{"compound": "Ba2Al", "space_group": "C2/m", "system": "(010) facet, film thickness 6.8 Å", "method": "vdW-DF2", "theoretical bandgap [eV]": 0.0}